First-principles data

CH2CHNH2 adsorbed on the (111) facet of NiSi2 with Si as the terminating layer / detailed balance with unit sticking on rev-vdW-DF2 (remark: this method missed its lab check on binding energies) / log10(k_des/s⁻¹) at 200 °C: 8.0 / log10(k_des/s⁻¹) at 300 °C: 9.9 / log10(k_des/s⁻¹) at 400 °C: 11.2